DFT results

| Formula | Space group | Theory | Result |
|---|---|---|---|
| Li₃AsSSe₃ | Cm | PET-OMat-S (machine-learned potential) | volume 23.5 Å³/atom |
| Mg₃PbSe₂Te₂ | Fmm2 | r2SCAN meta-GGA | formation energy -1.01 eV/atom |
| NbTiIr₆ | P-6m2 | DFT (PBEsol) | formation energy -0.66 eV/atom |
| Y₂ScZn₆Al₆ | Fmmm | r2SCAN meta-GGA | calculated band gap 0.00 eV |